C40 MoSi2, interstitial gold
functional: DFT-HSE06
distance from the Au atom to its nearest neighbour, Si (charge +1): 2.20 Å
distance from the Au atom to its nearest neighbour, Si (charge -1): 2.21 Å